{"compound": "Si2N2O", "system": "recoil event initiated on the oxygen sublattice, sinoite structure, axes c < b < a, bonded to 2 Si, 200-atom cell at 0 K, kicked about 3° off [100], 18° from pointing at a bonded neighbour, on a line that passes 0.5 Å from the Si atom 1.6 Å ahead, one trajectory after a recoil of 35.7 eV", "method": "r²SCAN molecular dynamics", "number of N lattice sites left unoccupied": 0.00, "number of O lattice sites left unoccupied": 1, "number of Si lattice sites left unoccupied": 0.00, "final count of defect atoms (interstitials + shifted atoms + antisites)": 1, "number of replacement atoms (excluding antisites)": 0.00, "final PKA distance d_final from its starting site [Å]": 2.8}